First-principles data

Task: estimate the DFT-PBEsol result for the (001) surface of Cu (5.3 Å thin film).
Answer: mean distance to the nearest neighbour 2.501 Å, distance between the film's outermost nuclei 3.494 Å and shortest distance between two atoms 2.501 Å

Task: estimate the DFT (r2SCAN) result for a phosphorus dopant on a silicon site (site 5 of 6) in rhombohedral NbSi₆C₇ (space group R3m, no. 160) (16.7% P doping).
Answer: lattice constant a 3.083 Å, lattice constant c 54.82 Å, mean distance from the doped site to its 4 nearest neighbours 1.852 Å and change in volume per atom -1.355 %

Task: estimate the WC result for IrNi2CuPtAl5 (space group Cm) (remark: doubtful: it includes the strain energy of another functional's geometry).
Answer: formation energy -0.6 eV per atom

Task: estimate the DFT-PBEsol result for the (100) surface of monoclinic ordered W₀.₅Mo₀.₅Si₂ (space group C2/m, no. 12) (11.7 Å thin film).
Answer: mean distance to the nearest neighbour 2.548 Å, distance between the film's outermost nuclei 10.23 Å and shortest distance between two atoms 2.509 Å

Task: estimate the DFT-PBE result for the (11-20) surface of PtAu (space group P-6m2) (6.9 Å film).
Answer: computed band gap 0.0 eV
Measurements on bulk Au0.5Pt0.5 (alloy) find a band gap of 0 eV (metallic, no gap).

Q: What does PBE+D3(BJ) give for the (100) surface of InAlN2 (space group Pna21) (14.4 Å film)?
A: The ionization potential is 5.2 eV.

Task: estimate the MACE-MPA-0 (machine-learned potential) result for trigonal Hf₃TaNb₂N₆ (space group P3m1, no. 156).
Answer: shear modulus (Hill average) 168.9 GPa, Young's modulus (Hill average) 429.9 GPa, elastic constant C11 559.3 GPa, elastic constant C12 194.7 GPa, elastic constant C13 200.7 GPa and elastic constant C33 526.7 GPa

Q: What does DFT-PBEsol give for orthorhombic ordered AlP₀.₂₅Sb₀.₇₅ (space group Amm2, no. 38)?
A: The density is 3.890 g/cm³, the mean distance to the nearest neighbour is 2.528 Å, the lattice constant a is 4.237 Å, the lattice constant b is 8.482 Å, the lattice constant c is 11.98 Å and the mean distance from Al to its 4 nearest neighbours is 2.598 Å.

Q: What does DFT-PBEsol give for monoclinic SnSi₅Ge₆ (space group Pm, no. 6)?
A: The computed band gap is 0.2 eV.

Task: estimate the DFT-PBE result for monoclinic CoPtGeSi (space group P2₁, no. 4).
Answer: volume 14 Å³ per atom

Q: What does DFT-PBE give for a neutral vacant nitrogen site in hexagonal ordered Hf₀.₅Zr₀.₅N (space group P6̄m2, no. 187) (36-atom supercell, referenced to the pure elements) (remark: doubtful: it includes the strain energy of another functional's geometry)?
A: The formation energy is 3.4 eV.

Q: What does DFT (r2SCAN) give for a neutral vacant sodium site in trigonal BaNa₂S₂ (space group P3̄m1, no. 164) (periodic cell with 30 atoms)?
A: The net spin moment of the cell is 0.973 μB and the largest spin moment on one atom is 0.078 μB.

Task: estimate the DFT-PBE result for a neutral O interstitial in α-Ti (space group P63/mmc) (36-atom cell, from the pure elements).
Answer: formation energy -5.5 eV

Task: estimate the DFT-PBE result for tetragonal CaPbHf₂O₆ (space group I4̄2m, no. 121) (remark: doubtful).
Answer: mean electron effective mass 0.45 electron masses

Q: What does DFT-PBEsol give for the (110) surface of cubic Be₂MnCo (space group Fm3̄m, no. 225) (5.6 Å thin film)?
A: The work function is 5.0 eV.

Task: estimate the r2SCAN+rVV10 result for monoclinic Hf₆CoNi₃Si₆ (space group Cm, no. 8).
Answer: formation energy -0.9 eV per atom